Computed values

| formula | symmetry | case | functional | remark | result |
|---|---|---|---|---|---|
| wurtzite GaN | P63mc | interstitial F next to interstitial F, charge -2, Cs symmetry, local vibrational mode: the 2nd highest of 3 found about its light atoms, shared by the defect's F and F, in a phonon gap | DFT-r2SCAN | its lab check passed, but had no case like this | harmonic vibrational frequency 446 cm^-1; harmonic vibrational frequency (72-site supercell, single k-point) 436 cm^-1 |
| a-GaZnO (Ga:Zn = 1:1) | - | Ga atom (bonded to 4 O; 3.77 Å from the defect) at an O vacancy (charge 0; the missing O was bonded to 1 Ga and 2 Zn; nearest metals Ga at 1.5 Å, Zn at 1.6 Å, Zn at 1.7 Å, Zn at 3.5 Å and Zn at 3.6 Å) | DFT-r2SCAN | not checked against measurements; a learned potential made the glass; with the core hole its sign may differ | Ga 1s XPS binding energy shift (initial-state approximation) referenced to the mean of all Ga sites in the defect-free film 0.21 eV; initial-state gallium 1s core-electron binding energy minus that of the same atom without the defect 0.01 eV |
| amorphous-phase In₂O₃ | - | In atom (bonded to 5 O; 3.09 Å from the defect) at interstitial H (charge -1; as H on metal; nearest metals In at 1.8 Å, In at 2.0 Å, In at 3.1 Å, In at 3.2 Å and In at 3.2 Å) | LAK on r2SCAN geometries | such values missed their lab check, which had only other elements; a learned potential made the glass; usually not the lowest form at this charge | ¹¹⁵In NQCC (C_Q) -203 MHz |
| RhSi | Pnma | interstitial P, another low site, P takes a site of Si and pushes that atom out, P next to 6 Rh and 2 Si, host Si displaced off the lattice sites, 0.07 Å from the nearest ideal Si site | DFT-r2SCAN | rough, from a coarse k-mesh | trace of the relaxation volume tensor 14.6 Å³ |